At the rev-vdW-DF2//r²SCAN+rVV10 level, the reaction O-Sn(NMe2)3* + NH2 → O-Sn(NMe2)2(NMeCH2)* + NH3 (hydrogen abstraction by a radical; following O-H* + Sn(NMe2)4 → O-Sn(NMe2)3* + HNMe2; the grafted Sn is bonded to one O of the surface) on α-cristobalite SiO2(101) with 4.9 single Si-OH groups per nm² (surface supercell of 1.63 nm²) (remark: not checked against measurements) shows an adsorption energy before reaction, E(adsorbed) − E(separated) of -0.28 eV, a ΔE_rxn from the separated reactants to the separated products of -0.93 eV, a reaction energy from separated reactants to adsorbed products, before desorption of -1.42 eV and a desorption energy of the gaseous product of 0.50 eV. According to r²SCAN-D4//ωB97X-D3(BJ), the gas-phase dissociative ionization e⁻ + RhCp(CO)(SMe2) → RhCp(CO) + Me2S⁺ + 2 e⁻ (remark: not checked against measurements; a ground state's spin is unsure) has a thermochemical onset at 0 K of 10.29 eV. According to DFT-HSE06, Rh on Hf's site in monoclinic HfO2 in P21/c (net spin 1 μB at charge -2 and 0 μB at charge -3, in a metastable form at charge -3) has an offset ΔQ of the potential energy curve minima for charge states -2 and -3 of 7.56 amu^½ Å and a largest single-atom relaxation between charge states -2 and -3 of 0.99 Å. According to ωB97M-V/C-PCM//B3LYP-D4, the wet-etch step in which aqueous F⁻ breaks the Ge-Si bond of the SiGe cluster model Ge(OH)3-SiH3 (associative pathway, 3 additional explicit waters, etchant concentration 1 mol/L) (remark: this method missed its lab check; ωB97M-V's barriers for Ge and SiGe are far above those from measured etch rates) has a Gibbs free energy barrier at 25 °C (largest rise from the reactants or any preceding minimum) of 125.6 kJ mol⁻¹ and a common logarithm of the transition-state theory (TST) rate per bond per second in 1 molar etchant at 25 °C of -9.2. At the rev-vdW-DF2 level, the band of the O-H stretch of OH bonded to two Al (the highest in wavenumber of 3 such; one mode per cell) on a-Al2O3 surface at a coverage of 7.2 OH/nm² (simulation cell of 1.1 nm²) (remark: one small patch, and a learned potential made the glass) shows a mean bond distance of the stretching bonds of 0.968 Å. According to DFT-HSE06, an aluminum–nitrogen divacancy (V_{Al}–V_{N}) in wurtzite AlN in P63mc (charge +1, spin 1/2, about C1 symmetry, nucleus: N with 3 Al at 1.86 to 1.88 Å, with the most spin) has a PAW-sphere p spin population of the atom of 0.510 electrons. According to rev-vdW-DF2, CH3NH2* dissociation to CH3* + NH2* on RuAl(100)-Al (remark: not checked against measurements; the program warned about an electronic state) has a reaction energy with each species adsorbed separately of -0.91 eV. At the PBEsol on r²SCAN geometries level, Mo substituting for W in amorphous W50Si20N30 (average over sites) (remark: not checked against measurements; a learned potential made the glass; sites were chosen for an easy hop of the host's atom) shows a dopant–vacancy pair binding energy, adjacent W vacancy, positive if attractive of 0.02 eV, an Em (hop into adjacent W vacancy) of 1.14 eV and an activation energy of the vacancy hop relative to that of W itself (difference in barriers minus vacancy binding) of -0.14 eV. At the r²SCAN+rVV10 level, vacancy-compensated Lu-doped Pca2₁ ZrO2, Lu on 6.25% of cation sites and vacancies on 1.56% of O sites ((001) film, εxx = εyy = +2%, single SQS cell (Zr30Lu2O63)) shows an ECN(Lu) of 6.3, a mean Lu bond length of 2.235 Å, an ECN(Zr) of 6.5, a mean Zr bond length of 2.154 Å, an ECN(O) of 3.3 and a mean O bond length of 2.158 Å. According to DFT-r2SCAN, C on O's site in cubic Y2O3 in Ia-3 (remark: the spin is unsure) has a local magnetic moment on the C atom in charge state +3, within its PAW sphere of 0.36 μ_B, a local magnetic moment on the C atom in charge state +2, within its PAW sphere of 0.68 μ_B, a local magnetic moment on the C atom in charge state 0, within its PAW sphere of 0.78 μ_B and a local magnetic moment on the C atom in charge state -1, within its PAW sphere of 0.37 μ_B. At the r²SCAN+rVV10 level, lone Ir adatom on a suspended h-BN sheet, one layer thick, with a tetravacancy of one N and its three neighbours, its 6 edge atoms each saturated with one H (remark: this method missed its lab check; a lower state that displaces an atom of the sheet isn't counted) shows a −ΔE_ads at the most stable site, relative to the free atom of 1.25 eV, an energy change on moving one Ir atom from the bulk to its most stable site of 6.33 eV and an energy at the most stable site relative to an adatom on the pristine sheet of -0.19 eV. At the DFT-r2SCAN level, interstitial Co in Zr in P63/mmc shows a μ(Co) of 0.0 μ_B, a trace of the relaxation volume tensor of 12.6 Å3 and a shortest Co-Zr interatomic distance of 2.39 Å.